Calculated properties

Crystal & Space group & System & Theory & Remark & Result \\
\hline
Mg$_{2}$BaSi$_{2}$O$_{7}$ & C2/c, #15 & +3% equibiaxial strain in (001) & PET-MAD-S 1.6 (machine-learned potential) & without LO-TO splitting & ω$_{max}$(Γ) 1022 cm⁻¹ \\
orthorhombic Bi$_{2}$Se$_{3}$ & Pnma, #62 & +1.5% uniaxial strain parallel to [010] & GFN1-xTB (tight binding) & doubtful: it relaxed to a cell whose proportions differ from the given one's by over 8% & E$_{strained}$ − E$_{unstrained}$ 1.078 meV per atom; uniaxial stress (+ tensile, − compressive) 0.902 GPa \\
ordered MnCo$_{2}$Si$_{0.5}$Ge$_{0.5}$ & P4/mmm, #123 & -1% equibiaxial strain in (001) & DFT (r2SCAN) & - & cell length a 3.942 Å; c-axis length 5.709 Å; mass density 8.356 g/cm^3; mean NN distance 2.423 Å; distance from cobalt to the closest atom in its first coordination shell 2.412 Å; longest Co–X distance (X = first-shell neighbor) 2.927 Å \\
Al$_{6}$Si$_{5}$ & R$\bar{3}$c, #167 & external pressure of 5 GPa & vdW-DF3-opt2 & - & calculated E$_{g}$^dir 1.051 eV \\
AuPd4Sb & R-3m & - & r²SCAN+SOC & - & cell volume per atom 19.1 Å3/atom \\
TlCuPdZr & F$\bar{4}$3m, #216 & at the lattice parameters of ZrPdAuTl & DFT (PBEsol) & - & N(E) within ~0.2 eV of E$_{F}$ 0.419 states/eV per atom; mean Fermi velocity ⟨v$_{F}$⟩ 4.861 10⁵ m/s \\
MnNi6Sn & P4/mmm & - & SevenNet-l3i5 (machine-learned potential) & - & E$_{f}$ -0.17 eV atom⁻¹ \\
ZrCdF$_{6}$ & P$\bar{3}$1c, #163 & -1.5% equibiaxial strain in (0001) & AM05 & - & calculated bandgap energy 5.96 eV \\